When LaNi$_{4}$P$_{3}$ [P4/mmm] is calculated with DFT-r2SCAN, the reflectance (450 nm) is 38 %, the reflectance (550 nm) is 52 %, the reflectance (633 nm) is 56 % and the reflectance (650 nm) is 57 %.